DFT results

1. CsLiLaCl$_5$ (C2/c): r²SCAN+rVV10 shifted to the HSE06 gap direct absorption edge (α = 1 μm⁻¹) 6.33 eV, computed E$_{onset}$ − E$_g$ 0.04 eV, direct absorption edge (α = 10 μm⁻¹) 6.47 eV, α$_{dir}$(589 nm) 0.00 per μm, maximum theoretical PV efficiency for a 0.5-micrometer-thick absorber (direct absorption only) 0.0 %
2. Fe$_4$CoNi (C2/m): r²SCAN bulk modulus 187 GPa